Simulation summary

With r2SCAN meta-GGA, we obtain for Ga6Sb3Se2S [C2/m] a bulk modulus of 65 GPa.
With PET-OMat-S (machine-learned potential), we obtain for Nb₃Si₅As [C2] a bulk modulus of 166 GPa.
With PET-OMAD-S (machine-learned potential), we obtain for MoTi4C5 [I4/m] a bulk modulus of 271 GPa.
Calculations on InZnLaSc [F-43m] with MACE-MPA-0 (machine-learned potential) yield a bulk modulus of 55 GPa.
Calculations on Al₂CuPt [I-4m2] with DFT (PBEsol) yield a bulk modulus of 170 GPa.
With PET-OMAD-S+D3(BJ) (machine-learned potential), we obtain for Cd₃HgSeTe₃ [P3m1] a bulk modulus of 47 GPa.
With DFT (PBEsol), we obtain for Pt₃Ru [P4/mmm] a bulk modulus of 302 GPa.
Calculations on NaKAsH [P3m1] with vdW-DF2 yield a bulk modulus of 16 GPa.
Calculations on Ir₄ZrMg₃ [Im-3m] with PET-OMat-S (machine-learned potential) yield a bulk modulus of 160 GPa.
With DFT (PBEsol), we obtain for LaTiPt2Al [I-4m2] a bulk modulus of 132 GPa.
With BEEF-vdW, we obtain for Al₂NiPtCo₂ [P4mm] a bulk modulus of 177 GPa.
Calculations on CdRb₂F₄ [I4/mmm] with DFT (PBEsol) yield a bulk modulus of 41 GPa.